{"compound": "ordered Sn₀.₇₅Si₀.₂₅O₂", "space_group": "No. 3", "system": "uniaxially strained by +2% along [100]", "method": "PET-OMat-S (machine-learned potential)", "total energy per atom referenced to zero strain [meV/atom]": 2.474, "longitudinal stress in uniaxial tension (+) or compression (−) [GPa]": 3.645}
{"compound": "NbTaLiAgO₆", "space_group": "No. 146", "system": "+2% [0001] uniaxial strain, lateral dimensions fixed", "method": "DFT-PBEsol", "remark": "doubtful: it includes the strain energy of another functional's geometry", "total energy per atom referenced to zero strain [meV/atom]": 9.433}
{"compound": "GeSiS2Se2", "space_group": "C2", "system": "-0.5% uniaxial strain along [001]", "method": "PET-OMat-S (machine-learned potential)", "remark": "doubtful: it relaxed to a cell whose proportions differ from the given one's by over 8%", "total energy per atom referenced to zero strain [meV/atom]": 0.069, "longitudinal stress in uniaxial tension (+) or compression (−) [GPa]": -0.144}
{"compound": "PtSnS₄", "space_group": "No. 12", "system": "uniaxially strained by +3% along [001]", "method": "PET-OMat-S+D3(BJ) (machine-learned potential)", "total energy per atom referenced to zero strain [meV/atom]": 7.367, "longitudinal stress in uniaxial tension (+) or compression (−) [GPa]": 3.849}
{"compound": "MoWSe₃Te", "space_group": "No. 156", "system": "uniaxially strained by -0.8% along [0001]", "method": "PET-OMAD-S+D3(BJ) (machine-learned potential)", "total energy per atom referenced to zero strain [meV/atom]": 0.322, "longitudinal stress in uniaxial tension (+) or compression (−) [GPa]": -0.682}
{"compound": "MoWSe₂Te₂", "space_group": "No. 187", "system": "(0001) in-plane biaxial strain of -0.75%", "method": "SevenNet-0+D3(BJ) (machine-learned potential)", "total energy per atom referenced to zero strain [meV/atom]": 1.430, "avg. in-plane stress (+ = tension) [GPa]": -1.385}
{"compound": "wurtzite gallium monophosphide", "space_group": "No. 186", "system": "+1.2% shear, axes [112̄0] and [0001]", "method": "DFT-PBE", "total energy per atom referenced to zero strain [meV/atom]": 0.383, "tangential stress [GPa]": 0.503}
{"compound": "ordered PbS₀.₁₂₅Se₀.₈₇₅", "space_group": "No. 38", "system": "uniaxially strained by -1% along [100]", "method": "GFN1-xTB (tight binding)", "total energy per atom referenced to zero strain [meV/atom]": 2.305, "longitudinal stress in uniaxial tension (+) or compression (−) [GPa]": -2.890}
{"compound": "AgLaSTe", "space_group": "No. 14", "system": "(010) in-plane biaxial strain of -1.6%", "method": "DFT (LDA)", "total energy per atom referenced to zero strain [meV/atom]": 4.550, "avg. in-plane stress (+ = tension) [GPa]": -1.953}
{"compound": "Hf3ZrTi2N6", "space_group": "P-1", "system": "-1.6% biaxial strain in the (001) plane", "method": "PET-OMat-S (machine-learned potential)", "total energy per atom referenced to zero strain [meV/atom]": 7.805, "avg. in-plane stress (+ = tension) [GPa]": -7.153}
{"compound": "SnMn₂NiO₆", "space_group": "No. 146", "system": "(0001) in-plane biaxial strain of -1.5%", "method": "MACE-MPA-0 (machine-learned potential)", "total energy per atom referenced to zero strain [meV/atom]": 5.228, "avg. in-plane stress (+ = tension) [GPa]": -5.128}
{"compound": "wolfram", "system": "(001) in-plane biaxial strain of -2%", "method": "GFN1-xTB (tight binding)", "total energy per atom referenced to zero strain [meV/atom]": 18.56, "avg. in-plane stress (+ = tension) [GPa]": -8.500}
{"compound": "ordered Zr₀.₇₅Hf₀.₂₅O₂", "space_group": "No. 38", "system": "(001) in-plane biaxial strain of -0.75%", "method": "MACE-MPA-0+D3(BJ) (machine-learned potential)", "total energy per atom referenced to zero strain [meV/atom]": 2.181, "avg. in-plane stress (+ = tension) [GPa]": -4.127}
{"compound": "IrRhO₄", "space_group": "No. 65", "system": "(100) in-plane biaxial strain of -1%", "method": "PET-MAD-S 1.6 (machine-learned potential)", "total energy per atom referenced to zero strain [meV/atom]": 4.126, "avg. in-plane stress (+ = tension) [GPa]": -6.429}
{"compound": "In3AlN4", "space_group": "Pm", "system": "+1.5% biaxial strain in the (001) plane", "method": "GFN1-xTB (tight binding)", "total energy per atom referenced to zero strain [meV/atom]": 3.003, "avg. in-plane stress (+ = tension) [GPa]": 1.982}
{"compound": "Al₅B₂P₇", "space_group": "No. 44", "system": "(001) in-plane biaxial strain of +3%", "method": "GFN1-xTB (tight binding)", "total energy per atom referenced to zero strain [meV/atom]": 12.54, "avg. in-plane stress (+ = tension) [GPa]": 3.472}
{"compound": "Ga₂FeMnF₁₀", "space_group": "No. 12", "system": "(001) in-plane biaxial strain of +1.5%", "method": "DFT-PBE", "remark": "doubtful", "total energy per atom referenced to zero strain [meV/atom]": 2.188}
{"compound": "ZnCdMgO₃", "space_group": "No. 8", "system": "+1.5% shear, axes [010] and [001]", "method": "PBE+D3", "total energy per atom referenced to zero strain [meV/atom]": 0.336, "tangential stress [GPa]": 0.761}
{"compound": "sellaite (magnesium difluoride)", "system": "(001) in-plane biaxial strain of -1.6%", "method": "DFT-PBE", "total energy per atom referenced to zero strain [meV/atom]": 3.864, "avg. in-plane stress (+ = tension) [GPa]": -2.980}
{"compound": "WMoO6", "space_group": "Cmm2", "system": "+1% uniaxial strain along [010]", "method": "SevenNet-l3i5 (machine-learned potential)", "total energy per atom referenced to zero strain [meV/atom]": 0.541, "longitudinal stress in uniaxial tension (+) or compression (−) [GPa]": 1.208}
{"compound": "Cd4S3Te", "space_group": "P3m1", "system": "-3.6% biaxial strain in the (0001) plane, other dimensions held", "method": "PET-MAD-S 1.6 (machine-learned potential)", "total energy per atom referenced to zero strain [meV/atom]": 28.71, "avg. in-plane stress (+ = tension) [GPa]": -4.980}
{"compound": "TiNiSi", "space_group": "F-43m", "system": "+0.8% uniaxial strain along [111]", "method": "PET-MAD-S 1.6 (machine-learned potential)", "total energy per atom referenced to zero strain [meV/atom]": 0.640, "longitudinal stress in uniaxial tension (+) or compression (−) [GPa]": 1.927}
{"compound": "ordered Ge₀.₂₅Si₀.₇₅O₂", "space_group": "No. 12", "system": "(010) in-plane biaxial strain of +2%, no out-of-plane cell relaxation", "method": "PET-MAD-S 1.6 (machine-learned potential)", "total energy per atom referenced to zero strain [meV/atom]": 10.83, "avg. in-plane stress (+ = tension) [GPa]": 9.926}
{"compound": "MgZnHf2O6", "space_group": "R3", "system": "-2.4% biaxial strain in the (0001) plane, other dimensions held", "method": "PET-OMAD-S (machine-learned potential)", "total energy per atom referenced to zero strain [meV/atom]": 19.51, "avg. in-plane stress (+ = tension) [GPa]": -12.01}